DFT results

Compound, Space group, Theory, Remark, Result
VTi2CN2, Cm, PBEsol, -, direction-averaged ρλ 12.67 10⁻¹⁶ Ω m²; Voigt-Reuss-Hill Poisson ratio ν_VRH 0.274; polycrystalline P-wave velocity 9.275 km/s; polycrystalline shear wave velocity 5.175 km/s; Debye temperature from elastic constants 812.3 K
GaMoZrHf, P4mm, PBEsol, -, "direction-averaged ρλ 13.14 10⁻¹⁶ Ω m²; bulk resistivity × MFP, basal plane 11.18 10⁻¹⁶ Ω m²; ρλ figure of merit for c-axis transport 20.21 10⁻¹⁶ Ω m²; Voigt-Reuss-Hill Poisson ratio ν_VRH 0.325; polycrystalline P-wave velocity 4.644 km/s; polycrystalline shear wave velocity 2.366 km/s"
MgSr2Ba, P4/mmm, PBEsol, -, "direction-averaged ρλ 22.74 10⁻¹⁶ Ω m²; bulk resistivity × MFP, basal plane 20.93 10⁻¹⁶ Ω m²; ρλ figure of merit for c-axis transport 27.49 10⁻¹⁶ Ω m²; Voigt-Reuss-Hill Poisson ratio ν_VRH 0.246; polycrystalline P-wave velocity 2.828 km/s; polycrystalline shear wave velocity 1.642 km/s"
AuPd2V, P4/mmm, PBEsol, -, "direction-averaged ρλ 7.031 10⁻¹⁶ Ω m²; bulk resistivity × MFP, basal plane 6.061 10⁻¹⁶ Ω m²; ρλ figure of merit for c-axis transport 10.34 10⁻¹⁶ Ω m²; Voigt-Reuss-Hill Poisson ratio ν_VRH 0.353; polycrystalline P-wave velocity 4.684 km/s; polycrystalline shear wave velocity 2.229 km/s"
ZnAu2Sb, R3m, PBEsol, -, "direction-averaged ρλ 11.27 10⁻¹⁶ Ω m²; bulk resistivity × MFP, basal plane 9.838 10⁻¹⁶ Ω m²; ρλ figure of merit for c-axis transport 15.88 10⁻¹⁶ Ω m²; Voigt-Reuss-Hill Poisson ratio ν_VRH 0.432"
Ni2PtRuGe2, P4mm, r2SCAN, -, "direction-averaged ρλ 14.72 10⁻¹⁶ Ω m²; bulk resistivity × MFP, basal plane 14.02 10⁻¹⁶ Ω m²; ρλ figure of merit for c-axis transport 16.33 10⁻¹⁶ Ω m²"
ZnAu2Sr, R-3m, optPBE-vdW, -, "direction-averaged ρλ 14.50 10⁻¹⁶ Ω m²; bulk resistivity × MFP, basal plane 11.37 10⁻¹⁶ Ω m²; ρλ figure of merit for c-axis transport 32.24 10⁻¹⁶ Ω m²; Voigt-Reuss-Hill Poisson ratio ν_VRH 0.326; polycrystalline P-wave velocity 2.947 km/s; polycrystalline shear wave velocity 1.496 km/s"
MoNbTiSi, P4mm, PBEsol, -, "direction-averaged ρλ 9.643 10⁻¹⁶ Ω m²; bulk resistivity × MFP, basal plane 8.939 10⁻¹⁶ Ω m²; ρλ figure of merit for c-axis transport 11.44 10⁻¹⁶ Ω m²; Voigt-Reuss-Hill Poisson ratio ν_VRH 0.306; polycrystalline P-wave velocity 6.555 km/s; polycrystalline shear wave velocity 3.468 km/s"
Ir2VMo, P4/mmm, PBEsol, -, "direction-averaged ρλ 5.847 10⁻¹⁶ Ω m²; bulk resistivity × MFP, basal plane 5.086 10⁻¹⁶ Ω m²; ρλ figure of merit for c-axis transport 8.342 10⁻¹⁶ Ω m²; Voigt-Reuss-Hill Poisson ratio ν_VRH 0.287; polycrystalline P-wave velocity 5.800 km/s; polycrystalline shear wave velocity 3.171 km/s"
ZnIrSr, P-6m2, PBEsol, -, "direction-averaged ρλ 18.54 10⁻¹⁶ Ω m²; bulk resistivity × MFP, basal plane 14.50 10⁻¹⁶ Ω m²; ρλ figure of merit for c-axis transport 41.88 10⁻¹⁶ Ω m²; Voigt-Reuss-Hill Poisson ratio ν_VRH 0.319; polycrystalline P-wave velocity 3.647 km/s; polycrystalline shear wave velocity 1.879 km/s"
Zr2GaN, R3m, PBEsol, -, "direction-averaged ρλ 16.61 10⁻¹⁶ Ω m²; bulk resistivity × MFP, basal plane 14.61 10⁻¹⁶ Ω m²; ρλ figure of merit for c-axis transport 22.89 10⁻¹⁶ Ω m²; Voigt-Reuss-Hill Poisson ratio ν_VRH 0.243; polycrystalline P-wave velocity 6.338 km/s; polycrystalline shear wave velocity 3.694 km/s"
CaPdAuAg, I-4m2, PBEsol, -, "direction-averaged ρλ 15.19 10⁻¹⁶ Ω m²; bulk resistivity × MFP, basal plane 16.78 10⁻¹⁶ Ω m²; ρλ figure of merit for c-axis transport 12.77 10⁻¹⁶ Ω m²; Voigt-Reuss-Hill Poisson ratio ν_VRH 0.330; polycrystalline P-wave velocity 3.809 km/s; polycrystalline shear wave velocity 1.919 km/s"
GaTa2C, R3m, PBEsol, -, "direction-averaged ρλ 12.66 10⁻¹⁶ Ω m²; bulk resistivity × MFP, basal plane 9.373 10⁻¹⁶ Ω m²; ρλ figure of merit for c-axis transport 42.29 10⁻¹⁶ Ω m²; Voigt-Reuss-Hill Poisson ratio ν_VRH 0.250; polycrystalline P-wave velocity 5.391 km/s; polycrystalline shear wave velocity 3.112 km/s"
marcasite-type nickel diantimonide, -, r2SCAN, doubtful: two programs disagree under PBEsol, direction-averaged ρλ 14.70 10⁻¹⁶ Ω m²
WPt, P4/nmm, PBEsol, -, "direction-averaged ρλ 9.408 10⁻¹⁶ Ω m²; bulk resistivity × MFP, basal plane 7.252 10⁻¹⁶ Ω m²; ρλ figure of merit for c-axis transport 23.21 10⁻¹⁶ Ω m²; Voigt-Reuss-Hill Poisson ratio ν_VRH 0.346; polycrystalline P-wave velocity 4.596 km/s; polycrystalline shear wave velocity 2.228 km/s"
Mg2Ti, P6/mmm, PBEsol, -, "direction-averaged ρλ 10.89 10⁻¹⁶ Ω m²; bulk resistivity × MFP, basal plane 14.45 10⁻¹⁶ Ω m²; ρλ figure of merit for c-axis transport 7.301 10⁻¹⁶ Ω m²; Voigt-Reuss-Hill Poisson ratio ν_VRH 0.273; polycrystalline P-wave velocity 6.126 km/s; polycrystalline shear wave velocity 3.421 km/s"
PdInO2, R-3m, PBEsol, -, "direction-averaged ρλ 27.97 10⁻¹⁶ Ω m²; bulk resistivity × MFP, basal plane 19.07 10⁻¹⁶ Ω m²; ρλ figure of merit for c-axis transport 424.2 10⁻¹⁶ Ω m²; Voigt-Reuss-Hill Poisson ratio ν_VRH 0.361; polycrystalline P-wave velocity 5.158 km/s; polycrystalline shear wave velocity 2.403 km/s"
PdYSi2, R-3m, PBEsol, -, "direction-averaged ρλ 14.40 10⁻¹⁶ Ω m²; bulk resistivity × MFP, basal plane 13.77 10⁻¹⁶ Ω m²; ρλ figure of merit for c-axis transport 15.87 10⁻¹⁶ Ω m²; Voigt-Reuss-Hill Poisson ratio ν_VRH 0.333; polycrystalline P-wave velocity 5.490 km/s; polycrystalline shear wave velocity 2.747 km/s"
Sc2HfGa, P4/mmm, PBEsol, -, "direction-averaged ρλ 12.92 10⁻¹⁶ Ω m²; bulk resistivity × MFP, basal plane 11.02 10⁻¹⁶ Ω m²; ρλ figure of merit for c-axis transport 19.70 10⁻¹⁶ Ω m²; Voigt-Reuss-Hill Poisson ratio ν_VRH 0.244; polycrystalline P-wave velocity 4.731 km/s; polycrystalline shear wave velocity 2.754 km/s"
Zn2CuLa, R3m, PBEsol, -, "direction-averaged ρλ 13.94 10⁻¹⁶ Ω m²; bulk resistivity × MFP, basal plane 12.20 10⁻¹⁶ Ω m²; ρλ figure of merit for c-axis transport 19.46 10⁻¹⁶ Ω m²; Voigt-Reuss-Hill Poisson ratio ν_VRH 0.346; polycrystalline P-wave velocity 3.864 km/s; polycrystalline shear wave velocity 1.875 km/s"
SrIn3, R-3m, PBEsol, -, "direction-averaged ρλ 19.48 10⁻¹⁶ Ω m²; bulk resistivity × MFP, basal plane 19.22 10⁻¹⁶ Ω m²; ρλ figure of merit for c-axis transport 20.04 10⁻¹⁶ Ω m²; Voigt-Reuss-Hill Poisson ratio ν_VRH 0.351; polycrystalline P-wave velocity 2.805 km/s; polycrystalline shear wave velocity 1.344 km/s"
BaPdGe2, R-3m, PBEsol, -, "direction-averaged ρλ 20.13 10⁻¹⁶ Ω m²; bulk resistivity × MFP, basal plane 16.43 10⁻¹⁶ Ω m²; ρλ figure of merit for c-axis transport 36.63 10⁻¹⁶ Ω m²; Voigt-Reuss-Hill Poisson ratio ν_VRH 0.335; polycrystalline P-wave velocity 3.830 km/s; polycrystalline shear wave velocity 1.907 km/s"
ordered ZrAl0.5In0.5, I4/mmm, PBEsol, -, "direction-averaged ρλ 12.88 10⁻¹⁶ Ω m²; bulk resistivity × MFP, basal plane 10.53 10⁻¹⁶ Ω m²; ρλ figure of merit for c-axis transport 23.28 10⁻¹⁶ Ω m²; Voigt-Reuss-Hill Poisson ratio ν_VRH 0.291; polycrystalline P-wave velocity 5.145 km/s; polycrystalline shear wave velocity 2.795 km/s"
AuLa2Sb, P4/mmm, PBEsol, -, "direction-averaged ρλ 17.28 10⁻¹⁶ Ω m²; bulk resistivity × MFP, basal plane 17.32 10⁻¹⁶ Ω m²; ρλ figure of merit for c-axis transport 17.20 10⁻¹⁶ Ω m²; Voigt-Reuss-Hill Poisson ratio ν_VRH 0.352; polycrystalline P-wave velocity 3.306 km/s; polycrystalline shear wave velocity 1.581 km/s"
Ni2RuW, I-4m2, PBEsol, -, "direction-averaged ρλ 9.848 10⁻¹⁶ Ω m²; bulk resistivity × MFP, basal plane 11.41 10⁻¹⁶ Ω m²; ρλ figure of merit for c-axis transport 7.728 10⁻¹⁶ Ω m²; Voigt-Reuss-Hill Poisson ratio ν_VRH 0.323; polycrystalline P-wave velocity 5.797 km/s; polycrystalline shear wave velocity 2.967 km/s"
TaPdAl, I4mm, PBEsol, -, "direction-averaged ρλ 16.68 10⁻¹⁶ Ω m²; bulk resistivity × MFP, basal plane 14.22 10⁻¹⁶ Ω m²; ρλ figure of merit for c-axis transport 25.45 10⁻¹⁶ Ω m²; Voigt-Reuss-Hill Poisson ratio ν_VRH 0.298; polycrystalline P-wave velocity 5.203 km/s; polycrystalline shear wave velocity 2.793 km/s"
InAuPtBa, R3m, PBEsol, -, "direction-averaged ρλ 15.29 10⁻¹⁶ Ω m²; bulk resistivity × MFP, basal plane 12.09 10⁻¹⁶ Ω m²; ρλ figure of merit for c-axis transport 32.58 10⁻¹⁶ Ω m²; Voigt-Reuss-Hill Poisson ratio ν_VRH 0.322; polycrystalline P-wave velocity 2.980 km/s; polycrystalline shear wave velocity 1.527 km/s"
CuZrMg2, P4/mmm, PBEsol, -, "direction-averaged ρλ 9.724 10⁻¹⁶ Ω m²; bulk resistivity × MFP, basal plane 8.182 10⁻¹⁶ Ω m²; ρλ figure of merit for c-axis transport 15.61 10⁻¹⁶ Ω m²; Voigt-Reuss-Hill Poisson ratio ν_VRH 0.299; polycrystalline P-wave velocity 5.031 km/s; polycrystalline shear wave velocity 2.696 km/s"
CuScMg, I4mm, PBEsol, -, "direction-averaged ρλ 9.857 10⁻¹⁶ Ω m²; bulk resistivity × MFP, basal plane 10.11 10⁻¹⁶ Ω m²; ρλ figure of merit for c-axis transport 9.382 10⁻¹⁶ Ω m²; Voigt-Reuss-Hill Poisson ratio ν_VRH 0.247; polycrystalline P-wave velocity 5.323 km/s; polycrystalline shear wave velocity 3.084 km/s"
ordered HfIn0.5Al0.5, I-4m2, PBEsol, -, "direction-averaged ρλ 29.73 10⁻¹⁶ Ω m²; bulk resistivity × MFP, basal plane 38.70 10⁻¹⁶ Ω m²; ρλ figure of merit for c-axis transport 20.32 10⁻¹⁶ Ω m²; Voigt-Reuss-Hill Poisson ratio ν_VRH 0.311"
InAuCu2, P4/mmm, PBEsol, -, "direction-averaged ρλ 8.381 10⁻¹⁶ Ω m²; bulk resistivity × MFP, basal plane 8.321 10⁻¹⁶ Ω m²; ρλ figure of merit for c-axis transport 8.505 10⁻¹⁶ Ω m²; Voigt-Reuss-Hill Poisson ratio ν_VRH 0.381; polycrystalline P-wave velocity 3.917 km/s; polycrystalline shear wave velocity 1.719 km/s"
AlVPd2, P4/mmm, PBEsol, -, "direction-averaged ρλ 7.998 10⁻¹⁶ Ω m²; bulk resistivity × MFP, basal plane 7.492 10⁻¹⁶ Ω m²; ρλ figure of merit for c-axis transport 9.247 10⁻¹⁶ Ω m²; Voigt-Reuss-Hill Poisson ratio ν_VRH 0.317; polycrystalline P-wave velocity 5.883 km/s; polycrystalline shear wave velocity 3.042 km/s"